First-principles data

formula & space group & observed & functional & calculated density [g/cm3] & decomposition energy (negative if stable) [meV/atom] & cohesive energy [eV/atom] \\
\hline
AcF3 & P63/mmc & AcF3 (P-3c1): density 7.88 g/cm³ (printed as specific gravity) & r2SCAN+rVV10 & 7.88 & 13 & 6.24 \\